Simulation summary

With r2SCAN with hybrid band edges, we obtain for a Ta0.6Al0.4O2.1/Si stack (remark: a learned potential made the glass; this method failed its lab check) an electron barrier of 0.922 eV and a hole barrier of 4.327 eV.